DFT results

An O atom (bonded to 1 Ga and 3 Zn; 3.77 Å from the defect) at an O vacancy holding one H (charge -1; as H on metal; the missing O was bonded to 2 In and 2 Ga; nearest metals Ga at 1.8 Å, Ga at 2.3 Å, In at 2.5 Å, Zn at 3.4 Å and In at 3.5 Å) in a-InGaZnO$_4$ obtained at a quenching rate of 270 K ps⁻¹ was studied in r2SCAN (remark: such values missed their lab check; a learned potential made the glass; the structure isn't a minimum in HSE06; it may ionize in a larger cell; metals trap two of the electrons, and in HSE06 such forms are almost never as stable as charge +1; includes a lasting rearrangement of the glass), where its ¹⁷O quadrupole coupling constant (C_Q) equals 1.51 MHz and its quadrupole asymmetry parameter η equals 0.52.